DFT results

| Formula | Space group | System | Functional | Remark | Result |
|---|---|---|---|---|---|
| a-Si<sub>3</sub>N<sub>4</sub> with 4.3 NH<sub>2</sub>/nm² and 4.3 NH/nm² | - | MoO2Cl2 adsorbed on a full inhibitor layer of pivalic acid (bound by tBuCOOH + NH2* → C5H9O2* + NH3; 3.4 per nm²), less one molecule per cell,, 1.16 nm² supercell | rev-vdW-DF2//r2SCAN+rVV10 | not checked against measurements; one patch of a glass that a learned potential made; the slab has a lower form | molecular adsorption energy (negative if bound) -0.83 eV |
| RP-structured Ba<sub>3</sub>Ti<sub>2</sub>O<sub>7</sub> | - | (001) film at 0% biaxial strain, space group Fmm2, the ideal Ruddlesden-Popper cell's axes a ≤ b, single domain at 0 K and fixed strain | DFT (LDA) | the same calculation in r2SCAN+rVV10 missed its lab check; functionals disagree on how polar it is; the cell is polar, so this may be a frozen ferroelectric's response | smallest principal value of the zero-frequency dielectric tensor 27.4; principal static dielectric constant ε<sub>2</sub> (ε<sub>1</sub> ≤ ε<sub>2</sub> ≤ ε<sub>3</sub>) 196; largest eigenvalue of the static dielectric tensor 314 |
| amorphous ternary oxide containing gallium and zinc in a mole ratio of 5 to 1 | - | O atom (bonded to 3 Ga; 2.82 Å from the defect) at an O vacancy (charge +2; the missing O was bonded to 3 Ga and 1 Zn; nearest metals Ga at 1.9 Å, Zn at 2.4 Å, Ga at 2.4 Å, Ga at 2.5 Å and Ga at 3.2 Å) | DFT (r2SCAN) | such values missed their lab check; a learned potential made the glass | C_Q(¹⁷O) 5.26 MHz; EFG tensor asymmetry 0.41 |
| atomic iodine adsorbed as a layer on Rh(111) | - | surface cell area 1.01 nm² | r2SCAN+rVV10//rev-vdW-DF2 | the slab's lower magnetic state isn't used | mean formation energy per adsorbate at 1.0 per nm², against I2(g) -2.57 eV; mean formation energy per adsorbate at 2.0 per nm², against I2(g) -2.56 eV; mean formation energy per adsorbate at 3.0 per nm², against I2(g) -2.55 eV; mean formation energy per adsorbate at 4.0 per nm², against I2(g) -2.53 eV; mean formation energy per adsorbate at 5.0 per nm², against I2(g) -2.40 eV; mean formation energy per adsorbate at 6.0 per nm², against I2(g) -2.23 eV |
| the reaction cyclo[CH(O)CHCHCHCHCH]* → C6H6* + O* on Ru(10-11) | - | - | r2SCAN+rVV10//rev-vdW-DF2 | the same calculation in rev-vdW-DF2 missed its lab check | activation energy from the adsorbed reactant 0.53 eV |
| prereactive complex in the gas-phase abstraction reaction of H atoms with HfI<sub>4</sub> forming HfI<sub>3</sub> and HI | - | spin doublet | r2SCAN-D4//ωB97X-D3(BJ) | not checked against measurements; strong spin-orbit coupling is left out | enthalpy minus the summed enthalpies of the isolated reactants, all at 298 K -44.7 kJ/mol |
| one Ir atom on free-standing monolayer 1T-ZrS2 with one S vacancy in the upper face | - | where it lands from above | r2SCAN+rVV10 | this method missed its lab check | signed height from the midplane of the layer, positive above 1.57 Å |
| the gas-phase reaction Si(SiH3)(OMe)3 → Si(OMe)3 + SiH3 | - | - | PBE0-D3(BJ) | - | BDE_298 322.9 kJ/mol; molar reaction entropy Δ_rS_m at 298 K and 1 bar 157 J/(mol K) |
| Mn_W defect in a free-standing 2H-WSe<sub>2</sub> monolayer | - | - | hybrid DFT (HSE06) | a hybrid suits the metal reservoir poorly; not checked against measurements | formation energy when neutral (from α-Mn and bcc W) 2.01 eV |
| GaP | F-43m | slip by 1/2[1-10] on (111), in the shuffle set, with 10×10²⁰ free holes per cm³ | HSE06 on r2SCAN geometries | not checked against measurements | unstable stacking energy, atoms relaxed laterally as well as along the fault normal 1414 mJ/m² |
| Ru(0001) (clean) vs. a-SiO<sub>2</sub> (4.1 OH nm⁻²) | - | initial uptake of RuO4 after the inhibitor 1,3-dimethylimidazol-2-ylidene (100 Pa; a layer with a one-molecule gap in each cell wherever it stays, which leaves SiO2 with none), precursor partial pressure 10 Pa | transition-state theory on r2SCAN+rVV10 (no better than guessing on published processes) | this method missed its lab check on sticking probabilities; first steps on ideal surfaces, not a film's selectivity; one patch of a glass that a learned potential made; the limits are for a further step that takes 1 s or no time; the slab has a lower form; this approach missed its lab check on selectivity; uptake on Ru(0001) may be too high; uptake on SiO2 may be too high | lower limit of log10 of the uptake-rate ratio Ru(0001)/SiO<sub>2</sub> at 150 °C 11.3; lower limit of log10 of the uptake-rate ratio Ru(0001)/SiO<sub>2</sub> at 250 °C 10.0; lower limit of log10 of the uptake-rate ratio Ru(0001)/SiO<sub>2</sub> at 350 °C 9.1; upper estimate of log10 of the uptake rate on Ru(0001) relative to SiO<sub>2</sub> at 150 °C 23.4; upper estimate of log10 of the uptake rate on Ru(0001) relative to SiO<sub>2</sub> at 250 °C 22.0; upper estimate of log10 of the uptake rate on Ru(0001) relative to SiO<sub>2</sub> at 350 °C 21.1 |
| low quartz (silicon(IV) oxide) | - | C<sub>i</sub> center, total magnetic moment 1 μB for q = +1 and 0 μB for q = 0 | DD-r2SCAN | one charge is never the lowest (negative U); the same atoms are lower as another defect; such values missed their lab check | full width at half maximum of the emission band at 0 K for electron capture at charge +1 0.76 eV; emission linewidth at 0 K for hole capture by the 0 charge state 0.71 eV |
| In-Ga-Zn oxide (amorphous, 1:4:1 metal atomic ratio) | - | Ga atom (neighbours O at 1.83, 1.96, 1.98 and 2.05 Å; H at 1.67 Å; nearest metal Zn at 2.99 Å; 1.67 Å from the defect) at an O vacancy holding one H (charge -1; as H on metal; the missing O was bonded to 3 Ga; nearest metals Ga at 1.8 Å, Ga at 2.0 Å, Ga at 2.3 Å, In at 2.8 Å and Ga at 2.9 Å) | HSE06 on r2SCAN geometries | such values missed their lab check; a learned potential made the glass; metals trap two of the electrons, and in HSE06 such forms are almost never as stable as charge +1; includes a lasting rearrangement of the glass | ⁷¹Ga C_Q -13.2 MHz; EFG tensor asymmetry 0.26 |
| gas-phase dissociation RuCp(allyl)⁻ → Ru(allyl)⁻ + Cp | - | - | ωB97M-V//ωB97X-D3(BJ) | not checked against measurements; a ground state's spin is unsure; spin-contaminated; lacks the spin-orbit correction | reaction energy for dissociation at 0 K 4.70 eV |
| Al3Sc | Pm-3m | S trapped at a vacancy of Al, S next to 8 Al and 4 Sc | DFT (r2SCAN) | not checked against measurements | vacancy trapping energy of interstitial sulfur neglecting zero-point energy (positive when trapping is favorable) 2.96 eV; E<sub>bind</sub>(S_i–vacancy) incl. ZPE (attraction positive) 2.96 eV |
| reaction SiOC(CH3)(CHC(CH3)(O))* → acac* + Si* on Co/Si-terminated CoSi(100) | - | acac: acetylacetonate | harmonic transition-state theory on RPBE//rev-vdW-DF2 | - | 200 °C forward rate constant, log10(k/s⁻¹) 5.3; 300 °C forward rate constant, log10(k/s⁻¹) 6.7; 400 °C forward rate constant, log10(k/s⁻¹) 7.7; common logarithm of the rate constant of the back reaction in s⁻¹ per site, at 300 °C and unit coverages 6.7 |
| SiBr2 adsorbed on Mo(110) | - | - | detailed balance with unit sticking on RPBE//rev-vdW-DF2 | the same calculation in rev-vdW-DF2 missed its lab check on binding energies; some starts fell apart, so it may be short-lived | log10 of the rate constant for desorption in s⁻¹ at 200 °C -7.9; log10 of the rate constant for desorption in s⁻¹ at 300 °C -3.7; log10 of the rate constant for desorption in s⁻¹ at 400 °C -0.7 |
| low-density a-InGaZnO<sub>4</sub> model with ρ = 5.53 g·cm⁻³ | - | O atom (bonded to 1 In, 1 Ga and 1 Zn; 2.57 Å from the defect) at an O vacancy holding two H (charge 0; as two H on metals; the missing O was bonded to 3 In and 1 Ga; nearest metals Ga at 1.9 Å, In at 2.3 Å, In at 2.4 Å, In at 2.8 Å and In at 3.6 Å) | HSE06 on r2SCAN geometries | such values missed their lab check; a learned potential made the glass; includes a lasting rearrangement of the glass | C_Q(¹⁷O) 5.08 MHz |
| interfacial B in the Ir(111)/Si<sub>3</sub>N<sub>4</sub>(0001) coincidence interface (beta polymorph of Si<sub>3</sub>N<sub>4</sub>) | - | 1 solute per 1.60 nm², 25:3 surface unit cell match, twist angle 30°, Si<sub>3</sub>N<sub>4</sub> strain 3.2% and 3.2% | RPBE | the same calculation in r2SCAN missed its lab check; an idealized interface, with no sites tried inside the Si3N4; the fracture surfaces are metastable | solute-induced change in the work of separation per solute atom in the Rice-Wang model, solute on the Ir side after fracture (negative = embrittling) 1.27 eV |
| atomic W overlayer on the Si-terminated (112) plane of WSi<sub>2</sub> with tetragonal crystal structure | - | surface cell area 1.24 nm² | r2SCAN+rVV10//rev-vdW-DF2 | not checked against measurements; the surface itself rearranges; at best metastable in rev-vdW-DF2; lies above a mixture of thinner and denser layers in rev-vdW-DF2 | average formation energy per adsorbed species at 6.4 per square nanometre, referred to solid tungsten 1.20 eV |
| wurtzite AlN with Mg on 16.7% of the cation sites and Hf on 16.7% of the cation sites | - | (0001) film at -2% biaxial strain, one quasi-random Al32Mg8Hf8N48 cell, single domain | DFT (r2SCAN) | not checked against measurements | piezoelectric modulus e<sub>33</sub> 1.69 C/m2; piezoelectric modulus e<sub>31</sub> -0.72 C/m2; piezoelectric modulus e<sub>15</sub> -0.43 C/m2; piezoelectric modulus e<sub>31</sub>,f of a laterally clamped film -1.43 C/m2 |
| the aqueous cleavage of the Si-O bond of Si(OH)2(O⁻)-OSiH3 (a cluster model of SiO2 in an alkali) by HF with H3O⁺ | - | 3 further explicit waters, etchant at 1 mol/L, its parts already together, associative path | LC-ωPBE-D3(BJ)/SMD//B3LYP-D4 | this method missed its lab check | Δ‡G at 25 °C (greatest increase from the reactants or any preceding local minimum) 35.1 kJ/mol; log10 of the Eyring rate constant per bond (s⁻¹) at 25 °C and 1 M preassociated etchant 6.6 |
| decomposition of P2* to 2 P* on Si-terminated NbSi<sub>2</sub>(10-12) | - | - | rev-vdW-DF2 | not checked against measurements; the surface itself rearranges | reaction energy E<sub>rxn</sub>, non-interacting separate adsorbates -0.13 eV |
| gas-phase ligand exchange Pt(MeCp)(CH3)3 + SiH3N(CH3)2 → Pt(N(CH3)2)(MeCp)(CH3)2 + SiH3CH3 | - | - | transition-state theory with Eckart tunneling on PW6B95-D3(BJ)//ωB97X-D3(BJ) | not checked against measurements | log10 rate constant (cm3 molecule-1 s-1, 100 °C, high-P limit) -43.3; log10 rate constant (cm3 molecule-1 s-1, 200 °C, high-P limit) -37.9; log10 rate constant (cm3 molecule-1 s-1, 300 °C, high-P limit) -34.3; log10 rate constant (cm3 molecule-1 s-1, 400 °C, high-P limit) -31.7 |
| clean W(110) | - | MoCl5 adsorbed on a full inhibitor layer of 1-hexyne (bound by BuCCH → C6H9* + ½ H2; 5.4 per nm²), 1.48 nm² supercell | optB88-vdW//r2SCAN+rVV10 | not checked against measurements; the adsorbed precursor is ionized, so this holds only at about one per cell | molecular adsorption energy (negative if bound) -1.21 eV |
| Ga<sub>2</sub>O<sub>3</sub> in the amorphous phase | - | Ga atom (bonded to 5 O; 3.34 Å from the defect) at an O vacancy holding one H (charge +1; as H on metal; the missing O was bonded to 3 Ga; nearest metals Ga at 1.7 Å, Ga at 1.9 Å, Ga at 2.1 Å, Ga at 3.3 Å and Ga at 3.4 Å) | LAK on r2SCAN geometries | such values missed their lab check; a learned potential made the glass | ⁷¹Ga C_Q 13.4 MHz |
| aqueous oxidation of the Si-H bond of Si-H at a corner of a ten-atom cage cut from silicon and capped with H, as on a (111) face (a cluster model of silicon) by HO2⁻ | - | stepwise oxidative pathway, 1 M etchant, 3 added explicit waters | ωB97M-V/SMD//B3LYP-D4 | this method missed its lab check; the change with temperature is unreliable; probably too high, as this functional overestimates saddles with a long O-O bond | Δ‡G at 80 °C (greatest increase from the reactants or any preceding local minimum) 96.4 kJ/mol; base-10 logarithm of the per-bond Eyring rate in s⁻¹ at 80 °C and an etchant concentration of 1 mol L⁻¹ -1.4 |
| Ti substituting for Si at the coincidence interface of C54 TiSi2(001) with Si-terminated 3C-SiC(111) | - | antisite density one per 0.59 nm², 3:7 coincidence cell, 10.7° rotation, SiC strained by 1.6% and 1%, cell setting with a shortest and c longest | DFT (r2SCAN) | not checked against measurements; an idealized interface, with no sites tried inside the SiC | solute binding energy at the most stable site relative to a substitutional site in bulk TiSi<sub>2</sub>, negative if bound -2.12 eV |
| the aqueous cleavage of the Si-Si bond of Si(OH)3-SiH3 (a cluster model of silicon) by HF | - | 1 further explicit water, etchant at 1 mol/L, an alternative to the lowest path found, associative path | ωB97M-V/C-PCM//B3LYP-D4 | this method missed its lab check | Δ‡G at 25 °C (greatest increase from the reactants or any preceding local minimum) 114.8 kJ/mol |
| α-AlF<sub>3</sub>(01-12) carrying one AlF<sub>3</sub> adspecies | - | ligand transfer F* + HCOOH → HCOO* + HF, which hands HCOO to the added Al atom (originally bonded to 5 F), 1.92 nm² surface cell | transition-state theory on r2SCAN+rVV10 | this method missed its lab check on barriers; a higher saddle may lie on the way; a lower path may exist; the barrier may be largely the molecule's release from another site; the products lie above the transition state | log10 of the surface reaction rate constant in s⁻¹ at 150 °C, from the adsorbed state -12.4; log10 of the surface reaction rate constant in s⁻¹ at 250 °C, from the adsorbed state -7.4; log10 of the surface reaction rate constant in s⁻¹ at 350 °C, from the adsorbed state -4.0 |
| the reaction Ru(CH3C(CH2)CH3)F4* → RuF4* + CH3C(CH2)CH3* on Al-terminated RuAl(100) | - | - | RPBE//rev-vdW-DF2 | only an estimate, as no saddle converged | activation energy from the adsorbed reactant 0.67 eV |
| elementary step TiI4* → TiI3* + I* at the Si/Ti-terminated (0001) surface of Ti5Si3 | - | - | harmonic transition-state theory on optB88-vdW//rev-vdW-DF2 | the same calculation in rev-vdW-DF2 missed its lab check on barriers; the program warned about an electronic state; the barrier may be far too high, as the path may not begin at the reactant's lowest pose; it probably has a faster way to split | common logarithm of the rate constant of the back reaction in s⁻¹ per site, at 300 °C and unit coverages -12.8; log10 of the reactive sticking probability at 300 °C 0.0 |